{"formula": "ordered HgGeP1.5As0.5", "sg": "C2", "case": "Se incorporated on the P sublattice (SeP) (site 2 of 2), site fraction 1/12", "xc": "PBEsol+D3", "remark": "doubtful: it includes the strain energy of another functional's geometry", "substitutional energy [eV]": 0.20}
{"formula": "NiPd2CoFe4", "sg": "P4/mmm", "xc": "PBEsol+DMFT", "largest screened d-shell local moment in the paramagnetic phase [μ_B]": 2.371, "largest unscreened (instantaneous) d-shell local moment [μ_B]": 2.666}